Task: estimate the PBEsol ΔSCF on r2SCAN+rVV10 geometries result for a surface Mo atom (bonded to O and 10 Mo, and to C of the adsorbate; 1.0 Å below the adsorbate-free surface's top heavy atom) beside intact adsorbed tricarbonyl(2,3-dimethylbutadiene)ruthenium on p(2×1)-O/Mo(110) (0.5 ML, threefold hollow) (surface coverage 0.89 nm⁻²) (remark: its lab check passed, but had no case like this; at best metastable, as a reacted form is lower).
Answer: Mo 3d5/2 core-electron binding energy (CEBE) from E_F on a scale anchored to one measured line 228.21 eV and ΔE_B(Mo 3d5/2) relative to the substrate line 0.32 eV